According to SevenNet-0+D3(BJ) (machine-learned potential), Br6 Ga2 Pb1 [R3] (-4.5% biaxial strain in the (0001) plane) has a strain energy E_s of 13.93 meV atom⁻¹ and an average in-plane stress (σ_xx + σ_yy)/2 (tensile > 0) of -1.718 GPa. At the PBEsol level, K2 Se3 Sn1 [P-1] (-0.5% biaxial strain in the (001) plane) shows a strain energy E_s of 0.120 meV atom⁻¹ and an average in-plane stress (σ_xx + σ_yy)/2 (tensile > 0) of -0.115 GPa. According to rev-vdW-DF2, TiGeO4 [I-4m2] (+2.4% biaxial strain in the (001) plane) has a V/N of 11.6 Å3/atom. At the rVV10 level, Ag2 O4 Si1 Zn1 [Pc] (-1% uniaxial strain along [001]) shows a calculated minimum direct energy gap of 0.583 eV. At the HSE06 level, Li3EuBi2S6 [C2/m] shows a maximum atom-resolved spin moment of 6.124 Bohr magnetons. At the DD-PBE0 level, Hf1 La2 O7 Zr1 [Cm] (at 15 GPa) shows a calculated minimum direct energy gap of 5.146 eV. At the r2SCAN level, Mg1 S1 Se1 Zn1 [R3m] (at 0.5 GPa) shows a V/N of 22.6 Å3/atom. At the HISS+SOC level, Hf1 Ni1 Ru1 Sc1 [F-43m] shows a density of states N(E) averaged over approximately E_F ± 0.2 eV of 0.553 states/eV per atom and an average band velocity magnitude at E_F of 5.314 10⁵ m/s. At the HSE06 level, RbGaIn2Cl6 [R3] shows a lowest ω_opt(Γ) (< 0 if imaginary) of 20.30 1/cm. At the PBEsol level, Al1 B1 N2 [Pmn2_1] (-0.5% biaxial strain in the (001) plane) shows a strain energy E_s of 0.808 meV atom⁻¹ and an average in-plane stress (σ_xx + σ_yy)/2 (tensile > 0) of -3.048 GPa. At the PBEsol level, Co2 Pt1 [P-3m1] shows a density of states N(E) averaged over approximately E_F ± 0.4 eV of 0.979 states/eV per atom, a spin polarisation of the electronic states near the Fermi level of -58.03 %, a maximum zone-centre phonon frequency ω_max of the modelled cell of 303.6 1/cm and a maximum atom-resolved spin moment of 1.815 Bohr magnetons. At the optB88-vdW level, C6 Hf1 Si2 V3 [P3m1] shows a calculated bandgap energy of 0.00 eV. At the HISS level, In1 Mn1 Pd2 [Fm-3m] shows a calculated bandgap energy of 0.00 eV. At the B3PW91 level, Al3 As1 P1 Sb1 [C222] (-3% uniaxial strain along [010]) shows a calculated bandgap energy of 2.02 eV. At the r2SCAN level, Al1 Hg2 Li1 Se4 [I-4] (+3% biaxial strain in the (110) plane) shows a strain energy E_s of 11.45 meV atom⁻¹ and an average in-plane stress (σ_xx + σ_yy)/2 (tensile > 0) of 2.298 GPa. According to SevenNet-l3i5 (machine-learned potential), Ag1 K1 Te1 [P6_3/mmc] has a compression modulus of 22 GPa. At the r2SCAN level, Ca1 Sb1 Sc1 [I4/mmm] shows a V/N of 27.7 Å3/atom. According to PBEsol, Ag2InAlO4 [P-3m1] has an enthalpy of formation of -1.48 eV per atom. According to PBEsol, Sn1 Ta2 [P6_3/mmc] has a lowest ω_opt(Γ) (< 0 if imaginary) of -71.47 1/cm. According to PBEsol, Cu3 S2 [R32] (remark: doubtful) has a basal-plane resistivity due to electron-phonon scattering at 300 K of 134.7 micro-ohm cm, a phonon-limited electrical resistivity ρ_c at 300 K of 179.8 micro-ohm cm, an electron-phonon coupling strength λ of 1.133 and an electronic mean free path at T = 300 K of 1.154 nm. At the r2SCAN level, Mg2 S3 Zn1 [P-3m1] shows a V/N of 17.1 Å3/atom. According to PET-MAD-S 1.6 (machine-learned potential), Ga2 Mo1 Ti3 [P4/mmm] has a compression modulus of 121 GPa. At the r2SCAN+rVV10 level, TiRu5Si4 [P4/mmm] (remark: doubtful: it includes the strain energy of another functional's geometry) shows an enthalpy of formation of -0.70 eV per atom. According to SevenNet-0 (machine-learned potential), Hf2 N2 Zr1 [C2/m] has a V/N of 14.1 Å3/atom. At the PBEsol level, C1 N5 Nb5 Ti1 [P3m1] shows a C33 of 800.7 GPa, a C44 of 167.6 GPa, a Poisson's ratio (Hill) of 0.242, a polycrystalline longitudinal sound velocity of 8.626 km/s, a shear sound speed (polycrystalline) of 5.032 km/s and a Θ_D (elastic) of 757.2 K. According to r2SCAN, In2 Mo1 O8 Sb1 [Cmmm] (remark: not the ground state) has a lowest ω_opt(Γ) (< 0 if imaginary) of 112.5 1/cm. According to BEEF-vdW, Ag1 Au1 Sn8 [C222] (-1% biaxial strain in the (100) plane) (remark: doubtful: it relaxed to a cell whose proportions differ from the given one's by over 8%) has a V/N of 27.3 Å3/atom. According to PBEsol, Ag2 Se1 Te2 Zr1 [Cmc2_1] has an enthalpy of formation of -0.49 eV per atom. According to r2SCAN+D4+SOC, Na1 Rb1 S2 Zn1 [C2/c] has a V/N of 25.1 Å3/atom. According to r2SCAN, Cu2 Ge1 La1 Sn1 [I4mm] has a V/N of 19.9 Å3/atom. At the MACE-MPA-0 (machine-learned potential) level, Hf1 K2 Nb1 O6 [Fm-3m] shows a V/N of 13.9 Å3/atom. At the DD-RSH-CAM level, Bi2O3 [R-3c] shows a calculated bandgap energy of 3.77 eV. Experiment gives Bi2O3 (α, monoclinic, P21/c) a band gap of 2.8 eV.